Calculated properties

Task: estimate the PBEsol result for TaV2N3 [P31m, trigonal].
Answer: C33 528.3 GPa, C44 38.03 GPa, Poisson's ratio (Hill) 0.389, polycrystalline longitudinal sound velocity 6.413 km s⁻¹, vt (polycrystal) 2.736 km s⁻¹ and θD from elastic constants 411.6 K

Task: estimate the PBEsol result for Mg2Hg2S3Se [P3m1].
Answer: C33 83.66 GPa, C44 12.99 GPa, Poisson's ratio (Hill) 0.372, polycrystalline longitudinal sound velocity 3.803 km s⁻¹, vt (polycrystal) 1.714 km s⁻¹ and θD from elastic constants 197.5 K